{"formula": "vanadium dioxide(B)", "xc": "Boltzmann equation in r2SCAN", "off-diagonal share of the lattice thermal conductivity at 300 K from r2SCAN Boltzmann transport [%]": 6.17, "⟨Γ/ω⟩ (phonon BTE, r2SCAN, 300 K) [%]": 2.19}
{"formula": "strontium pyroniobate", "sg": "P-1, No. 2", "xc": "Boltzmann equation in r2SCAN", "off-diagonal share of the lattice thermal conductivity at 300 K from r2SCAN Boltzmann transport [%]": 36.31, "mode-averaged phonon linewidth normalized by frequency at 300 K with the r2SCAN meta-GGA [%]": 3.4}
{"formula": "orthorhombic perovskite SZO", "sg": "Pnma, No. 62", "xc": "Boltzmann equation in r2SCAN", "off-diagonal share of the lattice thermal conductivity at 300 K from r2SCAN Boltzmann transport [%]": 15.52, "maximum-to-minimum directional phonon thermal conductivity ratio at 300 K from the r²SCAN functional": 1.06, "κ_lat along the lowest-conductivity axis (T = 300 K, r²SCAN) [W/(m·K)]": 3.67, "mode-averaged phonon linewidth normalized by frequency at 300 K with the r2SCAN meta-GGA [%]": 3.2, "BTE-calculated mean phonon thermal conductivity κph at 300 K using the r²SCAN functional [W/(m·K)]": 3.76, "experiment": "thermal conductivity = 2.26 W/(m K) (ceramic, 298.2 K, 88% dense)"}
{"formula": "Sr-Ca-Mg-Bi compound SrCaMgBi2", "sg": "Cmc21, No. 36", "xc": "Boltzmann equation in r2SCAN+rVV10", "off-diagonal share of the lattice thermal conductivity at 300 K from r2SCAN Boltzmann transport [%]": 5.04, "max/min LTC anisotropy at 300 K (DFT-r2SCAN + BTE)": 2.03, "worst-direction phonon thermal conductivity kph at 300 K (Boltzmann transport, r2SCAN) [W/(m·K)]": 1.09, "⟨Γ/ω⟩ (phonon BTE, r2SCAN, 300 K) [%]": 2.07, "average lattice thermal conductivity at 300 K (r2SCAN+rVV10) [W/(m·K)]": 1.57}
{"formula": "SrIn2O4", "sg": "Pnma", "xc": "Boltzmann equation in r2SCAN", "off-diagonal share of the lattice thermal conductivity at 300 K from r2SCAN Boltzmann transport [%]": 6.05, "max/min LTC anisotropy at 300 K (DFT-r2SCAN + BTE)": 2.03, "worst-direction phonon thermal conductivity kph at 300 K (Boltzmann transport, r2SCAN) [W/(m·K)]": 5.20, "⟨Γ/ω⟩ (phonon BTE, r2SCAN, 300 K) [%]": 2.04, "r²SCAN-calculated mean κph at 300 K [W/(m·K)]": 7.13}
{"formula": "Y2W2O7", "sg": "R3m", "xc": "Boltzmann equation in r2SCAN", "off-diagonal share of the lattice thermal conductivity at 300 K from r2SCAN Boltzmann transport [%]": 35.98, "⟨Γ/ω⟩ (phonon BTE, r2SCAN, 300 K) [%]": 6.18}
{"formula": "SrZnSnSe4", "sg": "Ama2", "xc": "Boltzmann equation in r2SCAN", "off-diagonal share of the lattice thermal conductivity at 300 K from r2SCAN Boltzmann transport [%]": 8.15, "max/min LTC anisotropy at 300 K (DFT-r2SCAN + BTE)": 1.57, "worst-direction phonon thermal conductivity kph at 300 K (Boltzmann transport, r2SCAN) [W/(m·K)]": 1.14, "⟨Γ/ω⟩ (phonon BTE, r2SCAN, 300 K) [%]": 2.29, "r²SCAN-calculated mean κph at 300 K [W/(m·K)]": 1.44}
{"formula": "Ga2GeSe", "sg": "I-42d", "xc": "Boltzmann equation in r2SCAN", "off-diagonal share of the lattice thermal conductivity at 300 K from r2SCAN Boltzmann transport [%]": 1.94, "max/min LTC anisotropy at 300 K (DFT-r2SCAN + BTE)": 1.03, "worst-direction phonon thermal conductivity kph at 300 K (Boltzmann transport, r2SCAN) [W/(m·K)]": 9.63, "⟨Γ/ω⟩ (phonon BTE, r2SCAN, 300 K) [%]": 1.16, "BTE-calculated mean phonon thermal conductivity κph at 300 K using the r²SCAN functional [W/(m·K)]": 9.82, "isotropically averaged lattice contribution to the thermal conductivity for a crystallite size of 20 nm at 300 K (DFT, r2SCAN) [W/(m·K)]": 2.75}
{"formula": "Zn2Sn2Sb3As", "sg": "C2", "xc": "Boltzmann equation in r2SCAN+rVV10", "off-diagonal share of the lattice thermal conductivity at 300 K from r2SCAN Boltzmann transport [%]": 0.81, "max/min LTC anisotropy at 300 K (DFT-r2SCAN + BTE)": 1.01, "worst-direction phonon thermal conductivity kph at 300 K (Boltzmann transport, r2SCAN) [W/(m·K)]": 10.88, "⟨Γ/ω⟩ (phonon BTE, r2SCAN, 300 K) [%]": 1.13, "average lattice thermal conductivity at 300 K (r2SCAN+rVV10) [W/(m·K)]": 10.95}
{"formula": "Cd4MnTe5 (cadmium manganese telluride)", "sg": "I-4, No. 82", "xc": "Boltzmann equation in r2SCAN", "off-diagonal share of the lattice thermal conductivity at 300 K from r2SCAN Boltzmann transport [%]": 2.06, "⟨Γ/ω⟩ (phonon BTE, r2SCAN, 300 K) [%]": 2.12}
{"formula": "CaY2Se2S2", "sg": "P2/m, No. 10", "xc": "Boltzmann equation in r2SCAN+rVV10", "off-diagonal share of the lattice thermal conductivity at 300 K from r2SCAN Boltzmann transport [%]": 1.93, "max/min LTC anisotropy at 300 K (DFT-r2SCAN + BTE)": 2.07, "worst-direction phonon thermal conductivity kph at 300 K (Boltzmann transport, r2SCAN) [W/(m·K)]": 3.93, "⟨Γ/ω⟩ (phonon BTE, r2SCAN, 300 K) [%]": 0.96, "average lattice thermal conductivity at 300 K (r2SCAN+rVV10) [W/(m·K)]": 6.28}
{"formula": "wurtzite-derived Zn2PN3", "xc": "Boltzmann equation in r2SCAN", "off-diagonal share of the lattice thermal conductivity at 300 K from r2SCAN Boltzmann transport [%]": 0.64, "max/min LTC anisotropy at 300 K (DFT-r2SCAN + BTE)": 1.26, "κ_lat along the lowest-conductivity axis (T = 300 K, r²SCAN) [W/(m·K)]": 26.8, "⟨Γ/ω⟩ (phonon BTE, r2SCAN, 300 K) [%]": 1.06, "BTE-calculated mean phonon thermal conductivity κph at 300 K using the r²SCAN functional [W/(m·K)]": 29.96}
{"formula": "MgGeP2", "sg": "I-42d", "xc": "Boltzmann equation in r2SCAN", "off-diagonal share of the lattice thermal conductivity at 300 K from r2SCAN Boltzmann transport [%]": 0.93, "max/min LTC anisotropy at 300 K (DFT-r2SCAN + BTE)": 1.15, "worst-direction phonon thermal conductivity kph at 300 K (Boltzmann transport, r2SCAN) [W/(m·K)]": 22.54, "⟨Γ/ω⟩ (phonon BTE, r2SCAN, 300 K) [%]": 0.67, "r²SCAN-calculated mean κph at 300 K [W/(m·K)]": 23.7}
{"formula": "iron diboride", "sg": "Pnma, No. 62", "xc": "Boltzmann equation in r2SCAN", "off-diagonal share of the lattice thermal conductivity at 300 K from r2SCAN Boltzmann transport [%]": 0.00, "max/min LTC anisotropy at 300 K (DFT-r2SCAN + BTE)": 1.13, "worst-direction phonon thermal conductivity kph at 300 K (Boltzmann transport, r2SCAN) [W/(m·K)]": 50.58, "⟨Γ/ω⟩ (phonon BTE, r2SCAN, 300 K) [%]": 0.40, "r²SCAN-calculated mean κph at 300 K [W/(m·K)]": 53.07}
{"formula": "GaAlO2 (gallium aluminum oxide)", "sg": "R-3m, No. 166", "xc": "Boltzmann equation in r2SCAN", "off-diagonal share of the lattice thermal conductivity at 300 K from r2SCAN Boltzmann transport [%]": 0.00, "mode-averaged phonon linewidth normalized by frequency at 300 K with the r2SCAN meta-GGA [%]": 1.1}
{"formula": "kesterite Ag2ZnGeS4", "xc": "Boltzmann equation in r2SCAN+rVV10", "off-diagonal share of the lattice thermal conductivity at 300 K from r2SCAN Boltzmann transport [%]": 19.02, "max/min LTC anisotropy at 300 K (DFT-r2SCAN + BTE)": 1.30, "worst-direction phonon thermal conductivity kph at 300 K (Boltzmann transport, r2SCAN) [W/(m·K)]": 0.57, "⟨Γ/ω⟩ (phonon BTE, r2SCAN, 300 K) [%]": 4.36, "average lattice thermal conductivity at 300 K (r2SCAN+rVV10) [W/(m·K)]": 0.687}